Q: What does PBEsol give for Fe2CoNi2 [I4mm]?
A: The formation energy from the elements is 0.06 eV/atom.

Task: estimate the PBEsol result for NaO [P42/mmc].
Answer: formation energy from the elements -0.71 eV/atom
Experimentally, Na2O2 (P-62m) has a formation enthalpy of -510.9 kJ/mol (298 K).

Q: What does RPBE give for L12 PdCu3?
A: The formation energy from the elements is -0.10 eV/atom.

Task: estimate the r2SCAN+rVV10 result for Na2OsSe4 [P-62m] (remark: doubtful: it includes the strain energy of another functional's geometry).
Answer: formation energy from the elements -0.43 eV/atom

Q: What does PBE give for LuCoSi2 [Immm]?
A: The formation energy from the elements is -0.73 eV/atom.

Q: What does r2SCAN give for Ru2Ni2SiGe3 [Pm] (remark: doubtful: it includes the strain energy of another functional's geometry)?
A: The formation energy from the elements is -0.35 eV/atom.

Q: What does PBEsol give for GeSb [Pm-3m]?
A: The formation energy from the elements is 0.24 eV/atom.

Q: What does vdW-DF-C09 give for Fe7Co [Pmmm] (remark: doubtful: it includes the strain energy of another functional's geometry)?
A: The formation energy from the elements is 0.05 eV/atom.

Task: estimate the r2SCAN result for K4ZnBi2 [C2221].
Answer: formation energy from the elements -0.49 eV/atom

Q: What does PBE+D3(BJ) give for In4P2AsSb [R3m] (remark: doubtful: it includes the strain energy of another functional's geometry)?
A: The formation energy from the elements is -0.11 eV/atom.

Task: estimate the PBE result for NbCu [R-3m].
Answer: formation energy from the elements 0.25 eV/atom

Task: estimate the r2SCAN result for In3GaPAs3 [Pmm2] (remark: doubtful: it includes the strain energy of another functional's geometry).
Answer: formation energy from the elements -0.39 eV/atom

Task: estimate the r2SCAN result for ScP2S4Br [P4/mmm].
Answer: formation energy from the elements -0.52 eV/atom

Q: What does PBEsol give for IrPdSi2 [Pmn21]?
A: The formation energy from the elements is -0.71 eV/atom.

Q: What does LDA give for Ga4AlAs5 [I-4m2]?
A: The formation energy from the elements is -0.36 eV/atom.

Task: estimate the PBE+D3(BJ) result for AlB5Sb6 [P-6m2].
Answer: formation energy from the elements 0.97 eV/atom

Q: What does PBEsol give for MnCr2CoGe2 [P3m1] (remark: not the ground state)?
A: The formation energy from the elements is -0.04 eV/atom.

Q: What does PBE give for SnO2 [C2/c]?
A: The formation energy from the elements is -1.39 eV/atom.
Measurements on SnO2 (rutile, P42/mnm) find a formation enthalpy of -138.8 kcal/mol.

Q: What does PET-MAD-S 1.6 (machine-learned potential) give for Ga3As2Sb [P3m1]?
A: The formation energy from the elements is -0.35 eV/atom.

Q: What does PBE+D2 give for NaLiNb2Se6 [R3] (remark: doubtful: it includes the strain energy of another functional's geometry)?
A: The formation energy from the elements is -0.73 eV/atom.

Task: estimate the LDA result for gamma-Ge3N4 [Fd-3m].
Answer: formation energy from the elements -0.31 eV/atom
When Ge3N4 (phase not stated) is measured, the formation enthalpy is -15.1 kcal/mol (298 K).

Task: estimate the PBEsol result for SrInPb [Pnma].
Answer: formation energy from the elements -0.46 eV/atom

Q: What does PBE give for CuAsF4 [Cmmm] (remark: doubtful: it includes the strain energy of another functional's geometry)?
A: The formation energy from the elements is -1.54 eV/atom.

Task: estimate the PET-MAD-S 1.6 (machine-learned potential) result for ScYN2 [P4/mmm].
Answer: formation energy from the elements -2.02 eV/atom